bare C54-TiSi2(001), C atom (in C9H24N3Ti; bonded to 3 H and N; C-N 1.47 Å; one of 2 alike) of reacted Ti(NEtMe)4 (split into C9H24N3Ti (on Si and Ti) and C3H8N (on Ti)), coverage 0.64 per nm² / PBEsol ΔSCF on r²SCAN+rVV10 geometries (remark: its lab check passed, but had no case like this; the thin slab distorts; the surface is metastable, as it has a lower form; other products may be lower) / core-level C 1s binding energy (from the Fermi level, calibrated to one measured line) 285.38 eV
amorphous In-Ga-Zn oxide (In:Ga:Zn = 2:1:2), O atom (bonded to 1 In, 1 Ga and 2 Zn; 3.38 Å from the defect) at an O vacancy (charge +2; the missing O was bonded to 2 In and 1 Ga; nearest metals Ga at 2.0 Å, In at 2.4 Å, In at 2.4 Å, Zn at 3.1 Å and Ga at 3.3 Å) / LAK on r²SCAN geometries (remark: such values missed their lab check; a learned potential made the glass) / quadrupole coupling C_Q of ¹⁷O 2.82 MHz
amorphous InGaZnO₄ quenched at 3 K/ps, O atom (bonded to 2 In and 1 Ga; 3.64 Å from the defect) at interstitial H (charge -1; as a hydroxyl; nearest metals Ga at 2.4 Å, Ga at 2.4 Å, Zn at 2.6 Å, Ga at 3.2 Å and Ga at 3.3 Å) / r2SCAN (remark: such values missed their lab check; a learned potential made the glass; it may ionize in a larger cell; metals trap two of the electrons, and in HSE06 such forms are almost never as stable as charge +1) / quadrupole coupling C_Q of ¹⁷O 3.80 MHz / field-gradient asymmetry η 0.56
conversion of the ring species cyclo[C(O)CCH₂CHCHCHCHCH]* to cyclo[C(O)CCH₂CHCHCCHCH]* with release of H* onto Rh(100) / harmonic transition-state theory on r²SCAN+rVV10//rev-vdW-DF2 (remark: the same calculation in rev-vdW-DF2 missed its lab check on barriers) / log10 of the forward rate constant in s⁻¹ (200 °C) 8.8 / log10 of the forward rate constant in s⁻¹ (300 °C) 9.5 / log10 of the forward rate constant in s⁻¹ (400 °C) 10.1 / log10 of the backward rate constant in s⁻¹ (300 °C, per site at unit coverages) 6.2
fluorinated monoclinic HfO2(-111), with 18.3 F per nm², Cl atom (bonded to Al, and to Hf of the surface) of intact adsorbed AlMe2Cl, coverage 0.76 per nm² / r²SCAN ΔSCF on r²SCAN+rVV10 geometries (remark: its lab check passed, but had no case like this; the surface is metastable, as it has a lower form; a bond of the surface opens) / core-level Cl 2p3/2 binding energy (from the vacuum level of the adsorbate-free surface, calibrated to one measured line) 205.27 eV
a-In-Mg-Zn-O (In:Mg:Zn = 3:1:2) containing an H_i defect, q = -1, H–In = 1.81 Å, nearest O at 2.70 Å from H / r2SCAN (remark: a learned potential made the glass; this method's wavenumbers just missed their lab check) / highest harmonic wavenumber of H 1446 cm-1 / Bader charge of H -0.44 e
reaction Ni(iPr-dad)2* → Ni(iPr-dad)* + iPr-dad* on Ni/Si-terminated NiSi(111) precovered with 3.9 Cl per nm², 1.54 nm² cell, iPr-dad: 1,4-diisopropyl-1,4-diazabutadiene / harmonic transition-state theory on rev-vdW-DF2 (remark: this method missed its lab check on clean surfaces' barriers; the search may have missed a lower arrangement of the layer; may be too fast, as any rise to the separated fragments isn't counted) / log10 of the reaction probability per collision from the gas (300 °C, if the layer doesn't block it) -9.3
zinc-blende aluminum arsenide (F4̄3m, #216), pair made of an interstitial hydrogen atom and the aluminum vacancy, charge 0, C3v symmetry, local vibrational mode: the 2nd highest of 2, a bend or wag of H across its bond to As, 2-fold degenerate / PBEsol at r²SCAN's lattice (remark: the ground state's spin is unsure) / harmonic wavenumber (64-site cell, one k-point) 515 cm-1
cleavage of Si₂H₆* into SiH₃SiH₂* + H* on a tetragonal MoSi₂(112) slab terminated by Si and pre-covered by 4.0 PF₃ per nm², surface cell area 1.24 nm² / harmonic transition-state theory on optB88-vdW//rev-vdW-DF2 (remark: the same calculation in rev-vdW-DF2 missed its lab check on clean surfaces' barriers; the surface itself rearranges; the layer rearranges into a lower form than its reference; an adsorbed state may be short-lived; the layer has a lower arrangement that the search missed; counts from the reactant's rearranged layer; the top may be too high, as its layer is in a higher form than the reactant's; the search may have missed a lower arrangement of the layer) / log10 of the forward rate constant in s⁻¹ (200 °C) 6.3 / log10 of the forward rate constant in s⁻¹ (300 °C) 7.3 / log10 of the forward rate constant in s⁻¹ (400 °C) 7.9
amorphous In-Ga oxide (In:Ga = 2:1), In atom (with a share of the trapped electrons; neighbours O at 2.05, 2.25 and 2.35 Å; H at 2.23 Å; nearest metal In at 2.91 Å; 1.71 Å from the defect) at an O vacancy with one H 2.6 Å away (charge -1; as H on metal; the missing O was bonded to 3 In and 1 Ga; the metals nearest to the vacant site are In at 1.7 Å, Ga at 2.2 Å, In at 2.2 Å, Ga at 2.5 Å and Ga at 3.5 Å) / r2SCAN (remark: a learned potential made the glass; metals trap two of the electrons, and in HSE06 such forms are almost never as stable as charge +1) / gain of s electrons in the atom's sphere (relative to the same atom without the defect) 0.19
H-covered GaN(000-1), reaction CH3(g) + H* → CH4(g) (abstraction by a radical) at a surface N atom, H on three top atoms in four, 1.05 nm² cell / transition-state theory on r²SCAN+rVV10 (remark: this method missed its lab check on barriers) / log10 of the rate of crossing the barrier in s⁻¹ (from the gas at 1 Torr, per free site, 700 °C) 2.5 / log10 of the rate of crossing the barrier in s⁻¹ (from the gas at 1 Torr, per free site, 900 °C) 2.8 / log10 of the rate of crossing the barrier in s⁻¹ (from the gas at 1 Torr, per free site, 1100 °C) 3.1
adsorbate-free MgO(100), band of the rock of CH3 bonded to Si (the highest in wavenumber of 3 such; 2 modes per cell) at the reacting site after the step SiMe3(NMe2) → SiMe3* + NMe2*, cell area 1.4 nm² / HSE06-D3(BJ) (remark: such values missed their lab check in r2SCAN+rVV10; the product may have lower forms) / harmonic wavenumber (intensity-weighted mean) 860 cm-1
(0001)-cut slab of B4 (wurtzite, P63mc) AlN with 2 cationic layers and vacuum on both sides, 2 by 2 cell, the positive face taking up 3 F⁻ and the negative face the same number of H⁺ for every 33 Å² / HSE06 on r²SCAN+rVV10 geometries (remark: not checked against measurements; sensitive to the arrangement of H; the k-mesh can miss a band edge) / electron affinity (from the bulk band edge, polarization's positive face) 2.50 eV / electron affinity (from the bulk band edge, polarization's negative face) -0.70 eV
reaction Ru(acac)3(g) + 7/3 BH3(g) → Ru(s) + 7/3 BH2OC(CH3)(CHC(CH3)(O))(g) + 4/3 C2H4(g) + 2/3 CO2(g) + 5/6 H2(g), acac: acetylacetonate / ωB97M-V with measured sublimation enthalpies (remark: this method missed its lab check) / reaction enthalpy at 298 K -4.57 eV
reaction Al(N(CH3)2)3* → Al(N(CH3)2)2* + N(CH3)2* on Al-terminated RuAl(100) precovered with 1.9 acac per nm², 1.61 nm² cell, acac: acetylacetonate / harmonic transition-state theory on r²SCAN+rVV10//rev-vdW-DF2 (remark: the same calculation in rev-vdW-DF2 missed its lab check on clean surfaces' barriers; the barrier may be far too high, as the path may not begin at the reactant's lowest pose; the layer rearranges into a higher form than its reference, and a lower one may exist; may be too fast, as any rise to the separated fragments isn't counted) / log10 of the forward rate constant in s⁻¹ (200 °C) 1.9 / log10 of the forward rate constant in s⁻¹ (300 °C) 4.1 / log10 of the forward rate constant in s⁻¹ (400 °C) 5.6 / log10 of the reaction probability per collision from the gas (300 °C, if the layer doesn't block it) 0.0
Al(C₂H₅)I on the Al-terminated (110) surface of D0₂₃ ZrAl₃ / rev-vdW-DF2 (remark: some starts fell apart, so it may be short-lived) / shortest bond from adsorbate Al to surface Zr 2.78 Å / shortest bond from adsorbate Al to surface Al 2.89 Å / shortest bond from adsorbate I to surface Al 2.75 Å / Al-C bond length within the adsorbate 1.99 Å / longest C-H bond length within the adsorbate 1.11 Å / C-C bond length within the adsorbate 1.54 Å
reaction CoCp2* → Co(cyclo[CCHCHCHCH])(Cp)* + H* on Co/Si-terminated CoSi(100) precovered with 5.1 CH3 per nm², surface cell area 1.56 nm² / harmonic transition-state theory on rev-vdW-DF2 (remark: this method missed its lab check on clean surfaces' barriers; any barrier to entering the layer is left out; may be too fast, as any rise to the separated fragments isn't counted) / log10 of the reaction probability per collision from the gas (300 °C, if the layer doesn't block it) -0.1
tetragonal iridium oxide (IrO₂) (P4₂/mnm, #136), germanium diffusing interstitially / r2SCAN / Bader charge of Ge (at the transition state) 2.24 e / magnetic moment of Ge (at the transition state) 0 μB / relaxation volume (at the transition state) 15.1 Å³ / shortest Ge-O distance (at the transition state) 1.81 Å
rutile germanium dioxide, pair made of oxygen-site fluorine and germanium-site arsenic, charge +1, spin 1/2, about Cs symmetry, nucleus: O with 2 Ge at 1.86 to 1.94 Å and 1 As at 1.94 Å, 1.94 Å from the atom with the most spin / HSE06 (remark: this charge is never the stable one) / isotropic ¹⁷O hyperfine coupling a -116 MHz / axial ¹⁷O hyperfine coupling b (A∥ = a + 2b) -21.2 MHz / quadrupole coupling eQVzz/h of ¹⁷O 9.00 MHz / field-gradient asymmetry η 0.11 / net spin on the atom (in its Voronoi cell) 0.128 electrons / net s spin on the atom (in its PAW sphere) 0.013 electrons
amorphous In-Zn-O with In:Zn = 2:1, O atom (bonded to 3 In; 2.77 Å from the defect) at an O vacancy holding two H (charge 0; as two H on metals; the missing O was bonded to 2 In and 2 Zn; nearest metals Zn at 2.1 Å, In at 2.3 Å, In at 2.5 Å, In at 3.0 Å and Zn at 3.3 Å) / r2SCAN (remark: such values missed their lab check; a learned potential made the glass; includes a lasting rearrangement of the glass) / quadrupole coupling C_Q of ¹⁷O 4.98 MHz / field-gradient asymmetry η 0.86
amorphous 4:1:1 indium-gallium-zinc oxide, In atom (bonded to 6 O; 3.97 Å from the defect) at an O vacancy holding one H (charge +1; as H on metal; the missing O was bonded to 2 In and 1 Ga; nearest metals Ga at 1.7 Å, In at 2.4 Å, In at 2.6 Å, In at 3.3 Å and In at 3.6 Å) / LAK on r²SCAN geometries (remark: such values missed their lab check, which had only other elements; a learned potential made the glass) / quadrupole coupling C_Q of ¹¹⁵In 279 MHz
hydroxylated rutile SnO₂(110) at terminal and bridging OH coverages of 4.7 and 4.7 per nm², reaction O-In(NMe2)2* + H2O → O-In(NMe2)(OH)* + HNMe2 (co-reactant's ligand exchange; following O-H* + In(NMe2)3 → O-In(NMe2)2* + HNMe2; the grafted In is bonded to one O and one OH of the surface), 1.29 nm² surface cell / transition-state theory on r²SCAN+rVV10 (remark: this method missed its lab check on barriers; sensitive to the slab's thickness; the products lie above the transition state; the starting fragment isn't quite the equation's) / log10 of the rate constant of crossing the barrier in s⁻¹ (from the adsorbed state, 100 °C) 7.0 / log10 of the rate constant of crossing the barrier in s⁻¹ (from the adsorbed state, 200 °C) 8.2 / log10 of the rate constant of crossing the barrier in s⁻¹ (from the adsorbed state, 300 °C) 9.1 / log10 of the rate constant of crossing the barrier in s⁻¹ (from the adsorbed state, 400 °C) 9.7
anatase TiO₂:Zn,Ta (1 Zn and 2 Ta at Ti sites, 16-formula-unit cell), lowest-energy arrangement identified, zero stress, space group P4̄m2 / PBEsol (remark: not checked against measurements) / lowest zone-center optical phonon (48-atom cell, no LO-TO splitting) 58 cm-1 / highest zone-center optical phonon (48-atom cell, no LO-TO splitting) 847 cm-1
bare (110)-oriented molybdenum surface, ordered monolayer of the phosphonic acid C7H9O3P (R-PO(OH)2 → RPO3H* + ½ H2, R = benzyl) / rev-vdW-DF2 (remark: this kind of calculation missed its lab check) / packing density with the lowest energy per molecule (out of 3.58, 4.09 and 4.77) 4.09 molecules/nm²
Y₂Si₂O₇ with an amorphous structure, reaction Y-O + NH3 → Y-NH2 + H-O of one molecule with one Y-O bond, one representative bond of length 2.3 Å between the attacked Y (bound to 7 O) and the departing O (bound to 4 Y, at 98°, 105° and 125° to the bond) / PBE0-D3(BJ) on r²SCAN+rVV10 geometries (remark: not checked against measurements; a learned potential made the glass; other bonds change too; the search is unsure in glasses with a metal) / energy of the molecule beside the bond before it reacts (relative to the free gas and the empty glass) -0.31 eV
transition state for the insertion reaction SiH(CH₃)₃ + SiHCl → CH₃SiH(CH₃)SiHClCH₃ in the gas phase, via the spin-singlet route / ωB97X-D3(BJ) / Si-C distance (breaking bond) 2.19 Å / Si-C Mayer bond order (breaking bond) 0.52 / Si-Si distance (forming bond) 2.39 Å / Si-Si Mayer bond order (forming bond) 0.75 / Si-C distance (forming bond) 2.17 Å / Si-C Mayer bond order (forming bond) 0.64
aqueous conversion of [Cd(H3SiO4)(OH)(H2O)4] (distorted octahedral, singlet, ligand bound by 1 O, protonated at O ×3) to [Cd(H3SiO4)(OH)(H2O)3] (trigonal bipyramidal, singlet, ligand bound by 1 O, protonated at O ×3), balanced by liquid water; ligand, in any protonation state: silicate / LC-ωPBE-D3(BJ)/SMD//B3LYP-D4 with no outer waters (remark: not checked against measurements) / standard Gibbs energy change at 25 °C -9.7 kJ/mol
clean InAs(110), reaction AsH3(g) → AsH2* + H* (dissociative adsorption; AsH2 goes to the In atom and H to the As atom) at two bonded surface atoms (bare In and bare As), 1.57 nm² cell / transition-state theory on r²SCAN+rVV10 (remark: this method missed its lab check on barriers) / log10 of the rate of crossing the barrier in s⁻¹ (from the gas at 1 Torr, per free site, 400 °C) -1.9 / log10 of the rate of crossing the barrier in s⁻¹ (from the gas at 1 Torr, per free site, 550 °C) -1.0 / log10 of the rate of crossing the barrier in s⁻¹ (from the gas at 1 Torr, per free site, 700 °C) -0.4 / log10 of the rate constant of crossing the barrier in s⁻¹ (from the adsorbed state, 400 °C) 4.0 / log10 of the rate constant of crossing the barrier in s⁻¹ (from the adsorbed state, 550 °C) 5.5 / log10 of the rate constant of crossing the barrier in s⁻¹ (from the adsorbed state, 700 °C) 6.5
aqueous-phase deprotonation [Hf(H₃SiO₄)(OH)(H₂O)₅]²⁺ → [Hf(H₃SiO₄)(OH)₂(H₂O)₃]⁺ + H⁺ + H₂O, ligand, in any protonation state: silicate / PBE0-D3(BJ)/SMD//B3LYP-D4 with 12 explicit outer waters (remark: the same calculation in ωB97M-V/SMD missed its lab check; the method's mean absolute error on like measurements is 2.2 log units) / pKa at 25 °C -2.7
(100)-oriented β-ZrF₄ surface, ligand transfer F* + SiCl3(CH3) → Cl* + SiFCl2(CH3), which hands Cl to a top Zr atom (originally bonded to 6 F), 1.54 nm² surface cell / rev-vdW-DF2//r²SCAN+rVV10 (remark: r2SCAN+rVV10 missed its lab check on barriers) / activation barrier (from the adsorbed state) 0.82 eV / transition-state energy (relative to the separated reactants) 0.32 eV / reverse barrier (from the adsorbed products) 0.80 eV / overall barrier (largest rise from any state to a later one, desorption included) 0.82 eV
amorphous 1:1:2 indium-gallium-zinc oxide, Zn atom (neighbours O at 1.93, 1.96, 2.01 and 2.01 Å; nearest metal Zn at 2.68 Å; 3.13 Å from the defect) at an O vacancy holding one H (charge 0; as H on metal; the missing O was bonded to 1 In and 2 Zn; nearest metals Zn at 1.7 Å, Zn at 2.0 Å, In at 2.3 Å, Zn at 3.0 Å and Zn at 3.1 Å) / LAK on r²SCAN geometries (remark: a learned potential made the glass; this form is never the stable one in HSE06) / net s spin on the atom (in its PAW sphere) 0.001 electrons / net p spin on the atom (in its PAW sphere) 0.001 electrons / net d spin on the atom (in its PAW sphere) 0.002 electrons
the aqueous cleavage of the Ge-Si bond of Ge(OH)3-SiH3 (a cluster model of SiGe) by HF2⁻ with NH4⁺, 3 further explicit waters, etchant at 1 mol/L, its parts already together, associative path / r²SCAN-D4/SMD//B3LYP-D4 (remark: this method missed its lab check; ωB97M-V's barriers for Ge and SiGe are far above those from measured etch rates) / Gibbs energy barrier at 25 °C (largest rise from the reactants or any minimum reached first) 147.9 kJ/mol / log10 of the Eyring rate per bond in s⁻¹ (25 °C, 1 mol/L of preassociated etchant) -13.1